Compound, Case, Method, Ge-O Wiberg bond order (bond to the leaving group), Intrinsic atomic orbital charge on the central Ge [e], Intrinsic atomic orbital charge on the leaving O [e]
the third intermediate in the aqueous cleavage of the Ge-O bond of Ge(OH)3-OGe(OH)3 (a cluster model of GeO2) by H2SO4, "3 further explicit waters, etchant at 1 mol/L, its parts already together, associative path; at this point: adduct", ωB97M-V/SMD//B3LYP-D4, 0.39, 1.73, -0.80
the first intermediate in the aqueous cleavage of the Ge-O bond of GeF3-OSiH3 (a cluster model of SiGe's oxide) by HF2⁻, "3 further explicit waters, etchant at 1 mol/L, associative path; at this point: adduct", ωB97M-V/SMD//B3LYP-D4, 0.73, 1.91, -0.98